Computed values

| compound | space group | case | theory | remark | result |
|---|---|---|---|---|---|
| CuBiS$_{2}$ | Pnma | copper self-interstitial, in the growth that favours it most | r²SCAN+rVV10 with HSE06 band edges | - | formation energy with Fermi level at valence band top (charge +1) -0.01 eV; formation energy with Fermi level at valence band top (charge 0) 1.27 eV; formation energy with Fermi level at valence band top (charge -1) 3.02 eV |
| Zn$_{0.857}$Sn$_{0.143}$Se | F-43m | disordered solid solution | r2SCAN | The cell didn't keep the structure that is given, since its atoms moved up to 1.5 Å from their sites, so its values are those of a distorted form | formation energy -0.72 eV/atom |